Zn_Ti in tetragonal barium titanate was studied in DD-RSH-CAM (remark: the perfect host is probably unstable at 0 K; this charge state isn't settled), where its nearest-neighbour Zn–O distance, charge state 0 equals 2.04 Å and its Δr(Zn) from the lattice site, q = 0 equals 0.34 Å.